Computed values

In experiments on ZnS0.5Te0.5 (alloy), the band gap is 2.36 eV. Zn2STe in R3m was studied in PBEsol, where its computed widest gap near the Fermi level equals 0.296 eV and its computed gap between filled and empty levels equals 0.296 eV.
The point defect N_O in calcite-type gallium orthoborate (4.17% N substitution) was studied in HSE06@PBE (remark: doubtful), where its computed widest gap near the Fermi level equals 3.510 eV.
C4Si3Sn in P-43m, No. 215 was studied in SCAN, where its computed widest gap near the Fermi level equals 2.036 eV and its computed gap between filled and empty levels equals 2.036 eV.
Measurements on undoped ZrO2 (tetragonal, P42/nmc) find a band gap of 5.8 eV. Within PBE, the point defect P_O in zirconium(IV) oxide in P42/nmc, No. 137 (12.5% P substitution) is found to have a computed widest gap near the Fermi level of 1.428 eV and a computed gap between filled and empty levels of 0.000 eV.
The neutral point defect Si_Ge in Ge3N8Si3 in P-6, No. 174 (supercell size: 28 atoms) was studied in PBE0@PBE, where its computed widest gap near the Fermi level equals 5.580 eV and its computed gap between filled and empty levels equals 5.580 eV.
Ba2Zr2N3F3 in P-4m2 was studied in PBE, where its computed widest gap near the Fermi level equals 1.741 eV and its computed gap between filled and empty levels equals 1.741 eV.
Experiment gives undoped Ga2O3 (α, corundum, R-3c) a band gap of 5.1 eV. A neutral O vacancy in alpha-Ga2O3 in R-3c (40-atom cell) was studied in PBEsol, where its computed widest gap near the Fermi level equals 2.339 eV and its computed gap between filled and empty levels equals 2.339 eV.
A neutral Si vacancy (site 5 of 7) in SnSi7C8 in Pm (32-atom cell) was studied in GFN1-xTB (tight binding), where its computed widest gap near the Fermi level equals 2.007 eV and its computed gap between filled and empty levels equals 0.205 eV.
In the lab, ZnO (F-43m) shows a band gap of 3.27 eV (zinc blende). Within PBE0@PBE, zinc monoxide in F-43m, No. 216 is found to have a computed widest gap near the Fermi level of 3.191 eV and a computed gap between filled and empty levels of 3.191 eV.
The neutral point defect V_Ga (site 2 of 3) in AlAs2Ga in Cm, No. 8 (supercell size: 36 atoms) was studied in HSE06 (remark: doubtful: the moment doesn't fit the electron count, so bands are partly filled on this k-mesh), where its computed widest gap near the Fermi level equals 1.147 eV, its computed gap between filled and empty levels equals 0.000 eV, its net spin moment of the cell equals 1.5 μB and its largest spin moment on one atom equals 0.263 μB.
Within PBEsol, the point defect Sb_Hg in Cd2HgSSe2 in Imm2, No. 44 (1-in-5 replacement) is found to have a computed widest gap near the Fermi level of 0.700 eV and a computed gap between filled and empty levels of 0.000 eV.
Within LAK, GeO8Si2Ti in Immm, No. 71 is found to have a computed widest gap near the Fermi level of 2.349 eV and a computed gap between filled and empty levels of 2.349 eV.